DFT results

formula, symmetry, system, functional, remark, result, expt.
monoclinic ordered Hf0.5Zr0.5STe, "Cm, No. 8", -1% biaxial strain in the (100) plane, r²SCAN+D3(BJ)-ATM+SOC, -, mean density of states in a window of roughly ±0.2 eV centred on EF 0.103 states/eV per atom, -
tetragonal Co2CeP2, "I4/mmm, No. 139", -, GGA-PBEsol, without LO-TO splitting, ω_max(Γ) 372 cm-1, -
tetragonal TaFeO4, "I-4m2, No. 119", -2.4% biaxial strain in the (001) plane, GGA-PBEsol, -, computed band gap Eg 0.85 eV, -
triclinic SnCuF6, "P-1, No. 2", -3% uniaxial strain along [010], CHGNet 0.3.0 (machine-learned potential), -, lowest optical-branch frequency at the BZ center (negative for an imaginary mode) 81.09 cm-1, -
BaPdCdGa, R3m, -1% uniaxial strain along [0001], r²SCAN, without LO-TO splitting, ω_max(Γ) 164 cm-1, -
B3 ZnO, -, +1.2% uniaxial strain along [001], rSCAN, -, strain energy Es 0.360 meV per atom; applied uniaxial stress (σ > 0 for tension) 0.715 GPa, -
orthorhombic LaGeN2F, "Cmcm, No. 63", -0.8% uniaxial strain along [100], DD-RSH-CAM, -, computed band gap Eg 3.35 eV, -
rhombohedral ZnFr4Sb2, "R-3m, No. 166", -, PET-MAD-S 1.6+D3(BJ) (machine-learned potential), without LO-TO splitting, ω_max(Γ) 303 cm-1, -
rhombohedral NiV3Ta2, "R-3m, No. 166", -, r²SCAN, -, "bulk resistivity × MFP, c direction 10.74 10⁻¹⁶ Ω m²", -
trigonal Sc2O2Se, "P-3m1, No. 164", -, MS-PBEl, -, computed band gap Eg 1.62 eV, -
trigonal ordered Ga0.25Al0.75Sb0.25As0.75, "P3m1, No. 156", -, r²SCAN, -, lattice parameter along the a axis 4.088 Å; lattice constant c 13.51 Å; density 4.224 g/cm^3; average nearest-neighbor distance 2.487 Å, -
rhombohedral ordered Sc0.5In0.25Ga0.25N, "R3m, No. 160", -, RPA@r²SCAN, -, formation energy per atom -1.03 eV per atom, -
monoclinic AlB2N3, "Cm, No. 8", "-3% uniaxial strain along [100], other dimensions held", PBE0, -, computed Eg^dir 5.402 eV, -
tetragonal CuZnV2, "P4mm, No. 99", on the lattice of V2AuCu, rev-vdW-DF2, -, mean density of states in a window of roughly ±0.2 eV centred on EF 1.036 states/eV per atom; average band velocity magnitude at EF 3.175 10⁵ m/s, -
tetragonal GaInCdTe4, "I-4, No. 82", -, GGA-PBEsol, -, elastic stiffness constant C13 21.64 GPa; elastic stiffness constant C33 42.30 GPa; elastic stiffness constant C44 21.51 GPa; VRH Poisson's ratio 0.262; longitudinal acoustic velocity (polycrystalline average) 2.945 km s⁻¹; transverse sound velocity vt of the polycrystalline aggregate 1.674 km s⁻¹, -
trigonal Zn2MgSe2Te, "P3m1, No. 156", -, GGA-PBEsol, -, computed band gap Eg 0.37 eV, -
cubic ordered CdTe0.25Se0.75, "P-43m, No. 215", -, r²SCAN, -, computed band gap Eg 0.94 eV, -
cubic TiO2, "Fd-3m, No. 227", -, GGA-PBEsol, without LO-TO splitting, ω_max(Γ) 636 cm-1, "TiO2 (rutile, P42/mnm): highest zone-centre phonon = 826 cm⁻¹ (single crystal, B2g mode)"
Ca2P, Pnnm, -, WC, -, cell volume per atom 31.1 Å³ per atom, -
tetragonal MoNaLiS4, "I-4, No. 82", -, r²SCAN, -, computed Eg^dir 1.939 eV, -
trigonal MoTa2, "P-3m1, No. 164", -, SevenNet-l3i5 (machine-learned potential), -, lowest optical-branch frequency at the BZ center (negative for an imaginary mode) 97.36 cm-1, -
trigonal Ga3Pd2, "P-3m1, No. 164", -, r²SCAN-L, -, formation energy per atom -0.48 eV per atom, -
orthorhombic AuV5, "Cmmm, No. 65", -, r²SCAN+SOC, -, cell volume per atom 13.8 Å³ per atom, -
monoclinic SnKF3, "P21/m, No. 11", -, r²SCAN, doubtful, hole effective mass (harmonic mean over directions) 2.366 m0, -